Formula	Symmetry	System	Theory	Remark	Result
Au5GaSb	P4/mmm	-	MACE-MPA-0 (machine-learned potential)	-	formation energy from the elements -0.04 eV/atom
BeMn2O3	Imm2	-	PBEsol+DMFT	not the ground state	maximum PM-phase persistent d-shell moment 4.803 μB; maximum short-time (τ = 0) d-shell moment 4.823 μB
Ag3Ca2La	P4/mmm	-	SevenNet-0 (machine-learned potential)	-	bulk modulus B 40 GPa
NaCd2ScSe3S	Cm	-	hybrid DFT (HSE06)	-	calculated minimum direct band gap 3.029 eV
Ga2Se2Te	I4_1md	-	hybrid DFT (HSE06)	-	calculated minimum direct band gap 2.647 eV
AgKPRb	P2_1/m	-	r²SCAN+rVV10	-	volume 28.9 A^3/atom
triclinic CaGe2O5	-	-	hybrid DFT (HSE06)	-	calculated energy gap 4.61 eV
CaMg2Pd3	P4/mmm	-	DFT-PBEsol	without LO-TO splitting	highest-frequency Γ mode without LO–TO splitting 289 1/cm
As2FeO	Pmc2_1	-1.2% uniaxial strain along [100]	r²SCAN+D3(BJ)	-	maximum zone-centre phonon frequency ω_max of the modelled cell 566.0 1/cm; maximum local spin moment 3.172 μB; strain-induced change in total energy 1.057 meV per atom; axial stress under uniaxial loading (tensile positive) -1.489 GPa
RaSe2Sr	R-3m	-	PET-MAD-S 1.6 (machine-learned potential)	-	volume 35.3 A^3/atom
CN4Zr2	P-3m1	-	PET-MAD-S 1.6 (machine-learned potential)	-	Voigt–Reuss–Hill shear modulus 36.79 GPa; Hill-averaged Young's modulus 103.0 GPa; c11 238.8 GPa; c12 151.4 GPa; c13 106.6 GPa; c33 341.3 GPa
AlNbRh2	P4/mmm	-	DFT-PBEsol	-	Debye temperature Θ_D from the average sound velocity 474.2 K